Calculations on the gas-phase ligand exchange Ir(acac)(cod) + Al(CH3)3 → Ir(CH3)(cod) + Al(acac)(CH3)2 (acac: acetylacetonate, cod: 1,5-cyclooctadiene) with PBE0-D3(BJ)//ωB97X-D3(BJ) (remark: not checked against measurements) yield a ΔH of reaction at 298 K of -43.4 kJ/mol.
Calculations on ScBr3 + SiHCl → Sc(SiHBrCl)Br2 (insertion, gas phase) with PBE0-D3(BJ)//ωB97X-D3(BJ) (remark: the same calculation in ωB97M-V missed its lab check on transition metals' reaction enthalpies; a species has a lower isomer; the bond is only partly broken in the product) yield a ΔH of reaction at 298 K of -150.2 kJ/mol.
Calculations on the vapor-phase ligand metathesis of GeH3Cl with AlH3 giving GeH4 and AlH2Cl with ωB97M-V//ωB97X-D3(BJ) (remark: not checked against measurements) yield a ΔH of reaction at 298 K of -97.6 kJ/mol, a Gibbs free energy of reaction at 100 °C and 1 bar of -97.3 kJ/mol, a Gibbs free energy of reaction at 200 °C and 1 bar of -97.1 kJ/mol, a Gibbs free energy of reaction at 300 °C and 1 bar of -97.0 kJ/mol and a Gibbs free energy of reaction at 400 °C and 1 bar of -96.8 kJ/mol.
Calculations on Ti(CH3CH(CH3)O)4(g) + CH3OH(g) → Ti(CH3CH(CH3)O)3(CH3O)(g) + CH3CH(CH3)OH(g) with PBE0-D3(BJ)//ωB97X-D3(BJ) (remark: the same calculation in ωB97M-V missed its lab check on transition metals' reaction enthalpies) yield a ΔH of reaction at 298 K of 4.7 kJ/mol.
Calculations on the gas-phase reaction SiI(CH3)2(N(CH3)2) + HI = SiI2(CH3)(N(CH3)2) + CH4 with PW6B95-D3(BJ)//ωB97X-D3(BJ) yield a ΔH of reaction at 298 K of -82.6 kJ/mol.
Calculations on the gas-phase insertion WH2Cp2 + GeH2 → WH(GeH3)Cp2 with r2SCAN-D4//ωB97X-D3(BJ) (remark: the same calculation in ωB97M-V missed its lab check on transition metals' reaction enthalpies) yield a ΔH of reaction at 298 K of -212.5 kJ/mol.
With PW6B95-D3(BJ)//ωB97X-D3(BJ), we obtain for the addition reaction VOCl3 + SiH2Cl2 → V(SiH2ClO)Cl4 in the gas phase (remark: not checked against measurements) a ΔH of reaction at 298 K of 54.5 kJ/mol.
With PBE0-D3(BJ)//ωB97X-D3(BJ), we obtain for the gas-phase addition MoO2(acac)2 + Si2H6 → MoO(SiH3O)(SiH3)(acac)2 (acac: acetylacetonate) (remark: not checked against measurements; a species has a lower, rearranged form) a ΔH of reaction at 298 K of -29.9 kJ/mol.